## orthorhombic InGa₂SbAs₄ (space group Pmm2)
r2SCAN+SOC results
density of states within about 0.2 eV of the Fermi energy: 0.234 states/eV per atom

## BaFe2Si2N (space group I4/mmm)
r2SCAN+rVV10 results
density of states within about 0.2 eV of the Fermi energy: 0.439 states/eV per atom
spin polarization P close to the Fermi level: -24.37 %
largest local magnetic moment (spin contribution): 2.113 μ_B

## rhombohedral Hf₂ZnN (space group R3̄m)
HSE06 results
density of states within about 0.2 eV of the Fermi energy: 0.295 states/eV per atom
average Fermi velocity: 5.616 10⁵ m/s
modulus of rigidity (Hill average): 96.28 GPa
VRH-averaged elastic modulus E: 237.4 GPa
second-order elastic constant C11: 313.6 GPa
second-order elastic constant C12: 66.64 GPa

## cubic TiMnNiAl (space group F4̄3m)
OFR2 results
density of states within about 0.2 eV of the Fermi energy: 0.191 states/eV per atom
average Fermi velocity: 1.633 10⁵ m/s

## tetragonal ScAu₂Si₂ (space group I4/mmm)
vdW-DF-C09 results
density of states within about 0.2 eV of the Fermi energy: 0.272 states/eV per atom

## tetragonal Fe₅Ni (space group P4/mmm)
r2SCAN results
remark: not the ground state
density of states within about 0.2 eV of the Fermi energy: 0.681 states/eV per atom
spin polarization P close to the Fermi level: -61.21 %
largest local magnetic moment (spin contribution): 2.882 μ_B

## tetragonal SrAg₂PtGe (space group I4mm)
r2SCAN results
density of states within about 0.2 eV of the Fermi energy: 0.458 states/eV per atom
Drude plasma energy ħω_p averaged over directions: 4.961 eV
in-plane Drude plasma frequency: 4.458 eV
Drude plasma energy ħω_p along the c axis: 5.838 eV
(ρλ)_avg over directions: 13.45 10⁻¹⁶ Ω m²
in-plane ρ_0 × λ (⊥ c): 16.38 10⁻¹⁶ Ω m²

## hexagonal HfNbN₂ (space group P6₃/mmc), at the lattice parameters of HfZrN₂
PBEsol results
remark: doubtful
density of states within about 0.2 eV of the Fermi energy: 0.588 states/eV per atom

## W2Al (space group I4/mcm), on the lattice of Nb2Al
r2SCAN+rVV10 results
density of states within about 0.2 eV of the Fermi energy: 0.724 states/eV per atom

## hexagonal molybdenum tetraboride (space group P6₃/mmc)
PBEsol results
density of states within about 0.2 eV of the Fermi energy: 0.131 states/eV per atom
modulus of rigidity (Hill average): 222.6 GPa
VRH-averaged elastic modulus E: 532.6 GPa
second-order elastic constant C11: 535.6 GPa
second-order elastic constant C12: 127.2 GPa
second-order elastic constant C13: 110.7 GPa

## rhombohedral ordered Sn₀.₁₂₅Si₀.₃₇₅Ge₀.₅ (space group R3m)
PBEsol results
density of states within about 0.2 eV of the Fermi energy: 0.076 states/eV per atom

## orthorhombic SrAlSi (space group Cmcm)
r2SCAN results
density of states within about 0.2 eV of the Fermi energy: 0.474 states/eV per atom
Drude plasma energy ħω_p averaged over directions: 4.425 eV
(ρλ)_avg over directions: 16.61 10⁻¹⁶ Ω m²

## hcp Fe (space group P63/mmc), +0.75% shear strain between [0001] and [1-100]
PBEsol results
density of states within about 0.2 eV of the Fermi energy: 1.177 states/eV per atom
average Fermi velocity: 3.782 10⁵ m/s
strain energy: 0.325 meV/atom
shearing stress: 1.415 GPa

## tetragonal BaZn₂GeGa (space group I4mm)
LDA (VWN) results
density of states within about 0.2 eV of the Fermi energy: 0.325 states/eV per atom

## tetragonal AgIn₅ (space group P4/mmm)
HSE06 results
density of states within about 0.2 eV of the Fermi energy: 0.406 states/eV per atom

## trigonal nickel disulfide (space group P3̄m1)
HSE06 results
density of states within about 0.2 eV of the Fermi energy: 0.301 states/eV per atom
average Fermi velocity: 3.654 10⁵ m/s

## Sc3HfGa2C2 (space group P3m1)
r2SCAN results
density of states within about 0.2 eV of the Fermi energy: 0.408 states/eV per atom

## hexagonal HfNbCGa (space group P6₃mc), at the lattice parameters of HfNbCSn
LDA results
density of states within about 0.2 eV of the Fermi energy: 0.303 states/eV per atom

## orthorhombic Mn₂OsSi (space group Pmmm), (100) biaxial strain, ε = +2.4%
PBEsol+SOC results
remark: doubtful
density of states within about 0.2 eV of the Fermi energy: 0.520 states/eV per atom
largest local magnetic moment (spin contribution): 2.745 μ_B
magnitude of the largest atomic orbital magnetic moment: 0.046 μ_B

## trigonal TaV₃Ge₂C₂ (space group P3m1)
OFR2 results
density of states within about 0.2 eV of the Fermi energy: 0.529 states/eV per atom

## orthorhombic MoAl₂Cu (space group Pmmm)
PBEsol results
density of states within about 0.2 eV of the Fermi energy: 0.544 states/eV per atom
average Fermi velocity: 5.094 10⁵ m/s
modulus of rigidity (Hill average): 61.56 GPa
VRH-averaged elastic modulus E: 163.0 GPa
Drude plasma energy ħω_p averaged over directions: 5.659 eV
(ρλ)_avg over directions: 8.950 10⁻¹⁶ Ω m²

## monoclinic Ti₃CuAl₂ (space group Pm)
WC results
density of states within about 0.2 eV of the Fermi energy: 0.706 states/eV per atom

## hexagonal PtCdAg₂ (space group P6̄m2)
r2SCAN+SOC results
density of states within about 0.2 eV of the Fermi energy: 0.364 states/eV per atom
average Fermi velocity: 8.481 10⁵ m/s

## GeSiC (space group P-3m1)
PBEsol results
density of states within about 0.2 eV of the Fermi energy: 0.138 states/eV per atom